Simulation summary

With rMS-RPBEl, we obtain for orthorhombic V4NiPd (space group #65) (+3% equibiaxial strain in (001)) a calculated energy band gap of 0.00 eV.

Calculations on NbNi5 (space group F-43m) (at 2 GPa) with PBEsol (remark: without LO-TO splitting) yield a highest optical phonon frequency at Γ of 468 cm^-1.

With MACE-MPA-0 (machine-learned potential), we obtain for tetragonal MgAu2GeO4 (space group #82) a lowest Γ-point phonon frequency excluding acoustic modes (imaginary reported as negative) of -94.88 cm^-1.

Calculations on hexagonal Li6InSn (space group #187) with r2SCAN yield a mean atomic volume of 18.7 Å3/atom.

With r2SCAN, we obtain for Sc2SbTe (space group R-3m) a density of states within about 0.2 eV of the Fermi energy of 0.526 states/eV per atom, a mean carrier speed at the Fermi energy of 4.804 10⁵ m/s, a Drude plasma energy ħω_p averaged over directions of 4.059 eV, an intraband plasma energy for polarisation parallel to the basal plane of 4.196 eV, an unscreened plasma frequency along c of 3.771 eV and a directionally averaged resistivity–mean free path product of 17.07 10⁻¹⁶ Ω m².

Calculations on BaAg2Si2 (space group I4/mmm) with PBEsol yield a mean atomic volume of 20.9 Å3/atom.

With MACE-MPA-0 (machine-learned potential), we obtain for KLiTl2O2 (space group Cm) a K_0 of 22 GPa.

Calculations on rhombohedral ScZnAlO4 (space group #160) (uniaxial strain ε = -1.2% along [0001]) with r2SCAN yield a calculated E_g^dir of 3.874 eV.

Calculations on orthorhombic Li2ZrGeN2O2 (space group #25) with MACE-MPA-0 (machine-learned potential) yield a Γ-point frequency of the computational cell's topmost phonon branch of 570.6 cm^-1.

With PET-OMat-S (machine-learned potential), we obtain for monoclinic Ga4Al2N4SbP (space group #8) (remark: doubtful: the cell and its end members may not have kept one structure) a mixing enthalpy with respect to Imm2 Ga2AlN2P and Imm2 Ga2AlN2Sb of 36.39 meV per atom.

Calculations on rhombohedral Al3B2As5 (space group #160) with HSE06 yield a calculated E_g^dir of 1.272 eV.

With LDA, we obtain for orthorhombic Ga2TaNbO8 (space group #65) (remark: doubtful: it includes the strain energy of another functional's geometry) a formation enthalpy of -2.72 eV/atom.

With PBEsol, we obtain for cubic ordered Mg0.25Zn0.75Te (space group #215) a mean atomic volume of 29.3 Å3/atom.

With LAK, we obtain for rhombohedral LaCuPdIn (space group #160) (fixed LaPtPdIn cell) a density of states within about 0.2 eV of the Fermi energy of 0.703 states/eV per atom and a mean carrier speed at the Fermi energy of 4.335 10⁵ m/s.

Calculations on K2SrCdNiS4 (space group Cm) with HSE06 yield a magnetization M of 0.22 Bohr magnetons per atom.

With PBEsol, we obtain for ScRu3B2 (space group P6/mmm) a mean atomic volume of 12.4 Å3/atom.